Simulation summary

HSE06 predicts that Ba1 Cu1 Ga1 Si2 (space group I-4m2, No. 119) has a near-Fermi-level density of states (DOS, window half-width ≈ 0.2 eV) of 0.168 states/eV per atom. HSE06 gives Hf3 Se8 Zr1 (space group P2/m, No. 10) a calculated bandgap of 0.64 eV.